MnP-type FeP was studied in r2SCAN meta-GGA, where its computed band-gap energy equals 0.00 eV.
The (031) surface of TaVW in Imma was studied in r2SCAN meta-GGA, where its surface energy σ equals 3.52 J/m².
Within r2SCAN meta-GGA, BaMg2GaSi in I4mm is found to have a bulk modulus K of 47 GPa.
A Br<sub>i</sub> center in MgZrO<sub>3</sub> in R3c was studied in r2SCAN, against HSE06's band edges, where its donor level below the CBM equals 3.72 eV, its E<sub>A</sub> − E<sub>V</sub> equals 2.74 eV and its min(E<sub>T</sub> − E<sub>V</sub>, E<sub>C</sub> − E<sub>T</sub>) for the deepest defect level equals 2.74 eV.
KGa<sub>2</sub>PS<sub>6</sub> in P1 was studied in HSE06 hybrid DFT, where its computed smallest valence-to-conduction band separation at the same k-point equals 4.13 eV, its computed band gap including spin-orbit coupling equals 4.02 eV, its ρ<sub>calc</sub> equals 2.76 g/cm³ and its formation energy ΔE<sub>cp</sub> relative to the most competing phases equals 9 meV atom⁻¹.
YFeCo<sub>3</sub>B in P6/mmm was studied in r2SCAN meta-GGA, where its ρ<sub>calc</sub> equals 7.33 g/cm³, its formation energy ΔE<sub>cp</sub> relative to the most competing phases equals 74 meV atom⁻¹, its cohesive energy (E<sub>coh</sub>) equals 5.10 eV per atom and its density of states at the Fermi level equals 0.68 per eV per atom.
Within r2SCAN meta-GGA, Cd<sub>2</sub>SnGeP<sub>4</sub> in I-4 is found to have a ρ<sub>calc</sub> of 4.68 g/cm³, a formation energy ΔE<sub>cp</sub> relative to the most competing phases of 4 meV atom⁻¹ and a cohesive energy (E<sub>coh</sub>) of 3.02 eV per atom.
The (100) surface of fcc Ca in Fm-3m was studied in r2SCAN+rVV10, where its surface energy σ equals 0.55 J/m².